First-principles data

the gas-phase dissociation IrMeCl⁻ (rearranged) → IrMe⁻ + Cl by ωB97M-V//ωB97X-D3(BJ) (remark: not checked against measurements; unsure, as CCSD(T) disagrees; includes a large, rough spin-orbit shift; a ground state's spin is unsure) => dissociation energy at 0 K 4.62 eV
Lu7Te (#63), r2SCAN structure, axes a < b < c by r²SCAN + Boltzmann transport with a constant relaxation time (remark: this method missed its lab check on Hall coefficients for a constant mean free path; a lower, magnetic state may exist; so anisotropic that a polycrystal's value can lie far from the mean) => ordinary weak-field Hall coefficient at 295 K (negative if electron-like) (field along a) -23.9 ×10⁻¹⁰ m³/C, ordinary weak-field Hall coefficient at 295 K (negative if electron-like) (field along b) -0.276 ×10⁻¹⁰ m³/C, ordinary weak-field Hall coefficient at 295 K (negative if electron-like) (field along c) -5.22 ×10⁻¹⁰ m³/C, ordinary weak-field Hall coefficient at 295 K (negative if electron-like) (averaged over directions) -9.78 ×10⁻¹⁰ m³/C